Simulation summary

Zn2SnSiP4 [I-4, no. 82] / r2SCAN+rVV10 / K0: 85 GPa
Sr2Pt5Cu5 [Cmmm, no. 65] / r2SCAN meta-GGA / K0: 131 GPa
Sc4Ni2In5 [P2/m] / r2SCAN meta-GGA / K0: 79 GPa
NaFeO2 [P41212] / r2SCAN+U / K0: 72 GPa
AgCdInS3 [Cm, no. 8] / r2SCAN+rVV10 / K0: 62 GPa
LaRhTeO6 [P-31c, no. 163] / r2SCAN meta-GGA / K0: 149 GPa
Gd3Cu2ZnSb4 [I-42d, no. 122] / r2SCAN meta-GGA / K0: 75 GPa
CaLaFeSbO6 [P1, no. 1] / r2SCAN+U / K0: 147 GPa
NiSc7Br12 [R-3] / r2SCAN+rVV10 / K0: 32 GPa
BaHf4N6 [P21/m] / r2SCAN meta-GGA / K0: 143 GPa
LaZn3In [I4mm, no. 107] / r2SCAN+rVV10 / K0: 74 GPa
Ti6NbRh5 [Immm, no. 71] / r2SCAN meta-GGA / K0: 196 GPa